First-principles data

Q: What does MS0 give for the GaHg2CsSe4(010) surface (I222) (12.4 Å thick layer)?
A: The ionization energy is 5.83 eV.

Task: estimate the r²SCAN+rVV10 result for the NiMgO3(100) surface (Pnma) (5.1 Å thick layer).
Answer: ionization energy 6.40 eV

Task: estimate the DFT-r2SCAN result for the PtRuBaO6(11-20) surface (P312) (5.3 Å thick layer).
Answer: ionization energy 6.14 eV

Task: estimate the HSE06+D3(BJ) result for a sheet of AgS2 (Fmmm) (2 layers).
Answer: ionization energy 5.67 eV

Task: estimate the WC result for the Zn2Hg2SeTe3(11-20) surface (P3m1) (8.7 Å thick layer).
Answer: ionization energy 5.30 eV

Task: estimate the SCAN+rVV10 result for the Al4GaAs4Sb(100) surface (I-4m2) (8.2 Å thick layer).
Answer: ionization energy 5.18 eV

Q: What does DFT-r2SCAN give for the Sc2YN3(100) surface (P21/m) (11.3 Å thick layer)?
A: The ionization energy is 3.10 eV.

Q: What does DFT-PBEsol give for the CdBeSe2(010) surface (Pna21) (11.9 Å thick layer)?
A: The ionization energy is 5.91 eV.

Q: What does sX-LDA give for the SnCdPbS3(11-20) surface (P3m1) (8.1 Å thick layer)?
A: The ionization energy is 5.17 eV.

Task: estimate the DFT-HSE06 result for the Pb4SSe2Te(11-20) surface (R3m) (6.5 Å thick layer).
Answer: ionization energy 4.89 eV

Task: estimate the SCAN+rVV10 result for the (10-11) surface of Li4BaBi2 (R-3m) (12.4 Å film).
Answer: ionization energy 3.28 eV

Task: estimate the r²SCAN+rVV10 result for the CoAgK2H6(11-20) surface (P-3m1) (8.4 Å thick layer).
Answer: ionization energy 3.79 eV

Task: estimate the r²SCAN+D4 result for the Hg2CdSeTe2(010) surface (Cmc21) (7.8 Å thick layer).
Answer: ionization energy 5.37 eV

Q: What does DFT-r2SCAN give for the (11-20) surface of Pb2SnSSe2 (P-3m1) (4.2 Å film)?
A: The ionization energy is 4.75 eV.

Task: estimate the DFT-PBEsol result for the RhCaSiN(100) surface (P4/nmm) (3.9 Å thick layer).
Answer: ionization energy 3.59 eV

Q: What does DFT-r2SCAN give for the Ga2In3AsSb4(100) surface (Imm2) (6.7 Å thick layer)?
A: The ionization energy is 4.75 eV.